Crystal & Symmetry & Method & Remark & Alloy formation enthalpy from the I4mm parent compounds SrCaZnN2 and SrMgZnN2 [meV per atom] \\
\hline
Sr2CaMgZn2N4 & Amm2, No. 38 & PBEsol & doubtful: the cell and its end members may not have kept one structure & 4.578 \\